Computed values

Within LDA, HfZr3Si4 in Pm is found to have an average distance from Hf to its 7 nearest neighbors of 2.734 angstrom. HfTiS₄ in No. 7 was studied in PBE, where its average distance from Hf to its 7 nearest neighbors equals 2.598 angstrom. HfWN₂O₂ in No. 7 was studied in PBEsol, where its average distance from Hf to its 7 nearest neighbors equals 2.153 angstrom. HfNbZr4Ti2Si8 in Pm was studied in PBE, where its average distance from Hf to its 7 nearest neighbors equals 2.748 angstrom and its average distance from Nb to its 7 nearest neighbors equals 2.699 angstrom. HfTiO₄ in No. 4 was studied in PBE, where its average distance from Hf to its 7 nearest neighbors equals 2.134 angstrom. Within PBE, HfWO₄ in No. 7 is found to have an average distance from Hf to its 7 nearest neighbors of 2.152 angstrom and an average distance from W to its 7 nearest neighbors of 2.093 angstrom.